First-principles data

Task: estimate the DFT-HSE06 result for Lu on Hf's site next to a vacancy of O in monoclinic HfO2 (P21/c) (in its lowest form at each charge) (remark: not checked against measurements).
Answer: lowest diagonal component of the elastic dipole tensor in its principal axes, for charge state -1 and a Fermi level at the valence band edge (positive if it swells the crystal) 2.1 eV, median eigenvalue of P<sub>ij</sub> for q = -1 and E<sub>F</sub> = E<sub>v</sub> (positive = lattice expansion) 4.5 eV and largest principal value of the elastic dipole tensor in charge state -1 with the Fermi level at the VBM (positive for lattice expansion) 9.0 eV

Q: What does r2SCAN ΔSCF on r2SCAN+rVV10 geometries give for an O atom (in C5H5MgO3; bonded to 2 O) of the adsorbed product of the step O-Mg(C5H5)* + O3 → O-Mg(C5H5O3)* (earlier: MgCp2 binds at O-H and loses Cp as CpH) on α-cristobalite SiO2(101) with 4.9 single silanols per nm² (coverage 0.61 per nm²) (remark: not checked against measurements; the product may have lower forms; less sure, as electrons probably drifted into a level that the hole pulls down)?
A: The ΔBE O 1s (ref. O bonded to 2 O in gas-phase O<sub>3</sub>) is -7.97 eV and the O 1s final-state (relaxation) shift relative to O bonded to 2 O in gas-phase O<sub>3</sub> is -2.58 eV.